Computed values

CsZr₁₂Si₁₂Te₇Se₅I in Amm2 | r2SCAN+rVV10 | bulk modulus K 51 GPa
La₃Ni₂RhZn₃ in P-62m | r2SCAN | magnetic moment per atom 0.0 μB/atom